- TlI-type SnS, +1.6% axial strain in the [010] direction: LDA median optical transition energy 2.443 eV
- TaPt8 (I4/mmm): EAM (force field) volume 15 Å3/atom
- Hf2TeSe6 (P-31m, #162): BEEF-vdW CBM effective mass 1.03 mₑ
- CuAgAl2Te4 (Aem2): sX-LDA theoretical band gap Eg 0.7 eV
- NaInSnTe4 (I-4): GW (G0W0 from r2SCAN) theoretical min. direct gap 2.530 eV
- NaLiRaSnSe4 (I-4): r²SCAN theoretical band gap Eg 2.4 eV
- Pb3Hg3S2Se4 (Cm, #8): rMS-RPBEl (remark: doubtful: it includes the strain energy of another functional's geometry) E_f -0.2 eV atom⁻¹
- Au2AlBSe4 (I-4, #82): PBE0 theoretical min. direct gap 1.972 eV
- Pd2Si (P6_3/mmc, #194): rSCAN N(E) within ~0.2 eV of EF 0.415 states/eV per atom
- Na2SnMoN4 (I-4, #82): r²SCAN (remark: doubtful) reciprocal of the direction-averaged inverse hole effective mass 2.012 mₑ
- MgZrPd2 (I4mm, #107): MACE-MPA-0 (machine-learned potential) volume 18 Å3/atom
- HfCl4 (P2/c, #13), +2% biaxial (001) strain at constant perpendicular cell length: HSE06@PBE theoretical min. direct gap 5.521 eV